Computed values

At the RPA+ on r²SCAN's orbitals level, migration of the P interstitial in BAs (zinc-blende, +1 charge state) (remark: this method missed its lab check) shows a ΔE_m for three-dimensional migration of 1.19 eV.